Calculated properties

| Crystal | Space group | Case | Theory | Remark | Surface energy [J/m²] |
|---|---|---|---|---|---|
| SbO₂(110) surface | C2, no. 5 | - | r2SCAN meta-GGA | may be polar | 0.49 |
| PtGeTe | Pca21 | (010) surface | r²SCAN+rVV10 | - | 0.80 |